First-principles data

- PdIn2 (010) surface in I4/mmm, tetragonal, 9.1 Å thick film: GGA-PBEsol (remark: doubtful) DOS within ~0.2 eV of EF 0.467 states/eV per atom
- Pt2Ni3Cu, (001) film, ~12 Å slab cut parallel to {101} of the tetragonal parent structure, with Co occupying the outermost Ni sites: GGA-PBEsol DOS within ~0.2 eV of EF 1.281 states/eV per atom, spin polarisation near the Fermi level -49.27 %, largest local magnetic moment (spin contribution) 1.788 μB
- TeSe in P4/mmm, (001) surface, 9.4 Å film: GGA-PBEsol DOS within ~0.2 eV of EF 0.562 states/eV per atom
- ZrN, (10-10) film, thickness ≈ 8 Å, Ta substituted for the outermost Zr: GGA-PBEsol DOS within ~0.2 eV of EF 0.334 states/eV per atom
- NiCu5 in C2/m, monoclinic: LDA DOS within ~0.2 eV of EF 0.409 states/eV per atom
- NbSTe in R3m, rhombohedral, sheet, thickness 1 layer: GGA-PBE DOS within ~0.2 eV of EF 1.109 states/eV per atom
- TiIrO4 in Cmmm, orthorhombic: GGA-PBE DOS within ~0.2 eV of EF 0.393 states/eV per atom, G_VRH 98.22 GPa, modulus of elasticity (Hill average) 259.0 GPa
- Fe, (0001) film, about 10 Å thick: LDA (remark: doubtful) DOS within ~0.2 eV of EF 1.681 states/eV per atom
- HfNbN2 in C2/m, monoclinic: GGA-PBE DOS within ~0.2 eV of EF 0.344 states/eV per atom
- Ni3Al2Sb2 (010) surface in Cm, monoclinic, 7.9 Å thick film: GGA-PBE DOS within ~0.2 eV of EF 0.470 states/eV per atom
- Ta3NbC4 in P4/mmm, tetragonal: GGA-PBE DOS within ~0.2 eV of EF 0.336 states/eV per atom, G_VRH 231.2 GPa, modulus of elasticity (Hill average) 559.2 GPa, elastic stiffness constant C11 615.0 GPa, elastic stiffness constant C12 243.4 GPa, elastic stiffness constant C13 109.5 GPa
- Ti4CN3 (11-20) surface in R-3m, rhombohedral, 7.5 Å thick film: GGA-PBE DOS within ~0.2 eV of EF 0.406 states/eV per atom